First-principles data

DFT-r2SCAN run on ordered Mg0.4Cd0.6S (R-3m, No. 166) finished: wavenumber of the lowest-lying optical phonon at the Brillouin zone centre (negative if imaginary) = 52.79 cm⁻¹, direction-averaged optical dielectric constant = 6.423, n_avg (long-wavelength limit, mean over directions) = 2.534
DFT-r2SCAN run on BaBiAsB2O7 (R3, No. 146) finished: direction-averaged hole mass mh (harmonic mean) = 2.213 m0, maximum zone-centre phonon frequency ω_max of the modelled cell = 1109 cm⁻¹
LAK run on RbHgBiBr3Cl3 (P1, No. 1) finished: CBM effective mass = 0.84 m0
DFT (LDA) run on iron disilicide (Fm-3m, No. 225), (111) in-plane biaxial strain of +0.5% (remark: without LO-TO splitting) finished: highest-frequency Γ mode without LO–TO splitting = 329 cm⁻¹
DFT-HSE06 run on Cu2HgBrCl2I (P1, No. 1) finished: formation energy from the elements = -0.60 eV atom⁻¹
DFT-PBEsol run on Rh8CoNi (P2/m, No. 10) finished: DOS near EF (about ±0.4 eV) = 1.374 states/eV per atom, spin polarization near the Fermi level = -7.89 %, G_VRH = 161.1 GPa, isotropic Young's modulus in the Voigt–Reuss–Hill (VRH) scheme = 405.1 GPa, maximum zone-centre phonon frequency ω_max of the modelled cell = 272.7 cm⁻¹, largest atomic spin magnetic moment = 1.784 μ_B
DFT-r2SCAN run on Ca2Mg2SiGe (Pmc21, No. 26) finished: G_VRH = 43.38 GPa, isotropic Young's modulus in the Voigt–Reuss–Hill (VRH) scheme = 102.0 GPa, Poisson's ratio νH in the Hill approximation = 0.175, longitudinal acoustic velocity (polycrystalline average) = 6.311 km s⁻¹, aggregate shear-wave velocity VS = 3.959 km s⁻¹
DFT-r2SCAN run on MgCdZn2S4 (Amm2, No. 38) finished: computed energy band gap = 2.42 eV